[r2SCAN+rVV10] Si(100)-(2×1) surface made up of H–Si–Si–NH2 dimers with all NH2 groups on one side of the row, band of the Mo-Cl stretch of Cl bonded to Mo (mixed with the wag of NH2 bonded to Si; 2 modes per cell) at the reacting site after the step N-H* + MoO2Cl2 → N-MoO2Cl* + HCl, slab model with a cell area of 1.2 nm² (remark: not checked against measurements; this method's intensities are noisy on Si and Ge, and weak ones by twofold or more; the product may have lower forms): infrared intensity (per cell, field normal to the surface) = 22 km/mol
[PBEsol] a-SiO2 terminated by OH at an areal density of 4.1 nm⁻², band of the symmetric Si-O stretch of O bonded to C and Si (mixed with the skeletal bend at Si bonded to C and three O; one mode per cell) at the reacting site after the step O-H* + SiPh(OMe)3 → O-SiPh(OMe)2* + MeOH, slab model with a cell area of 1.5 nm² (remark: not checked against measurements; one small patch, and a learned potential made the glass; the product may have lower forms; rough, from few k-points): infrared intensity (per cell, summed over both in-plane directions) = 150 km/mol